Calculated properties

formula & case & method & remark & transition level above valence band of β-Ga2O3 (+2/0) [eV] & transition level below conduction band of β-Ga2O3 (+2/0) [eV] & transition level above valence band of amorphous SiO2 (+2/0) [eV] & transition level below conduction band of amorphous SiO2 (+2/0) [eV] \\
\hline
oxygen vacancy near the a-SiO2/β-Ga2O3(010) interface & 5.8 Å into the amorphous SiO2 from interface 1, at a site bonded to 2 Si & DFT-HSE06 & one site in one model; includes a wider rearrangement of the stack; not converged with the cell's size; this method missed its lab check & 2.42 & 1.77 & 2.71 & 4.76 \\